PET-OMAD-S (machine-learned potential) run on rock-salt TaC, under biaxial strain of -0.8% in the (001) plane finished: energy relative to the unstrained cell = 3.345 meV/atom, mean in-plane stress, positive in tension = -6.202 GPa
PBEsol run on tetragonal SnPb2S2Se in I4/mmm, under biaxial strain of -0.75% in the (001) plane finished: lattice constant a = 4.147 Å, lattice constant c = 17.77 Å, density = 7.347 g/cm³, mean distance to the nearest neighbour = 2.909 Å, shortest distance from S to its first shell of neighbours = 2.883 Å, longest distance from S to its first shell of neighbours = 2.978 Å